| Formula | Symmetry | System | Theory | Remark | Result |
|---|---|---|---|---|---|
| gas-phase silylation reaction Zn(C$_{2}$H$_{5}$)$_{2}$ + SiHCl$_{3}$ → Zn(SiCl$_{3}$)(C$_{2}$H$_{5}$) + C$_{2}$H$_{6}$ | - | - | PBE0-D3(BJ)//ωB97X-D3(BJ) | not checked against measurements | activation enthalpy at 298 K (from separated reactants, singlet path) 119.6 kJ/mol |
| a-Ga-Zn-O (cation ratio Ga:Zn = 1:5) | - | Zn atom (with a share of the trapped electrons; neighbours O at 1.93 and 1.98 Å; nearest metal Zn at 2.53 Å; 1.45 Å from the defect) at an O vacancy (charge 0; the missing O was bonded to 4 Zn; nearest metals Zn at 1.5 Å, Zn at 1.7 Å, Zn at 2.0 Å, Zn at 2.1 Å and Zn at 2.8 Å) | r2SCAN ΔSCF | not checked against measurements; a learned potential made the glass | core-level Zn 2p binding-energy shift (relative to its element's mean in the defect-free film) 0.65 eV |
| methylated amorphous SiO2 (a model of SiOCH), with 2.8 Si-CH3 and 1.4 OH per nm², carrying the product of Ru(chd)(CO)3 → Ru(chd)(CO)2* + CO | - | reaction Ru(chd)(CO)2* + H2 → Ru(chd)(CO)(H2)* + CO, 1.45 nm² surface unit cell, gas-phase pressure of 10 Pa | transition-state theory on ωB97M-V//r2SCAN+rVV10 | not checked against measurements; an approximate top, which may be no true saddle; an unconfirmed saddle; one patch of a glass that a learned potential made; the slab may have a lower form; with estimated vibrations | log10 of the rate constant of the reaction from the adsorbed state in s⁻¹ (250 °C) -3.5 |
| a-InGaZnO$_{4}$ | - | Ga atom (neighbours O at 1.82, 1.88 and 1.88 Å; nearest metal Zn at 2.84 Å; 1.64 Å from the defect) with the most spin in its sphere at an O vacancy (charge +1; the missing O was bonded to 1 Ga and 3 Zn; nearest metals Ga at 1.6 Å, Zn at 2.0 Å, Zn at 2.7 Å, Zn at 2.8 Å and Ga at 3.6 Å) | r²SCAN | a learned potential made the glass; this form is never the stable one in HSE06 | net s spin on the atom (in its PAW sphere) 0.102 electrons; net p spin on the atom (in its PAW sphere) 0.127 electrons; net d spin on the atom (in its PAW sphere) 0.002 electrons |
| an isolated pair of neutral S and Cd atoms | - | lowest electronic state found, head-on collision, by centre-of-mass energy | scalar-relativistic MP2 | not checked against measurements | distance of closest approach (at 1000 eV) 0.562 Å; distance of closest approach (at 3000 eV) 0.3821 Å |
| P42/nmc-phase Hf$_{0.5}$Zr$_{0.5}$O$_{2}$ with 3.12% Al and 3.12% Ga cation substitution, compensated by vacancies on 1.56% of the O sites | - | no applied stress, one SQS realization with cell contents Hf$_{15}$Zr$_{15}$AlGaO$_{63}$ | r2SCAN+rVV10 | not checked against measurements; the tetragonal cell is distorted, and is tetragonal only on average; the cell is held, and may deform if free; the atoms moved further after the cell was relaxed, which leaves some stress | mean optical permittivity 4.82 |
| 5-layer stack of WS2 in AbA BcB AbA BcB CaC stacking | - | bottom-up stacking notation, uppercase anions | rev-vdW-DF2 with spin-orbit coupling | not checked against measurements | valence band maximum relative to the vacuum above (at Γ) -5.430 eV; share of the valence band maximum on layer 1 from the bottom 4 %; share of the valence band maximum on layer 2 from the bottom 21 %; share of the valence band maximum on layer 3 from the bottom 32 %; share of the valence band maximum on layer 4 from the bottom 32 %; share of the valence band maximum on layer 5 from the bottom 10 % |
| monoclinic ZrO2 | P21/c | Hg on Zr's site, net spin 0 μB at charge 0 and 1 μB at charge -1, in a metastable form at charge 0 | DD-r2SCAN | one charge is never the lowest (negative U) | mass-weighted displacement ΔQ between the charge states (0/-1) 3.79 amu^½ Å; largest displacement of an atom between the charge states (0/-1) 0.29 Å |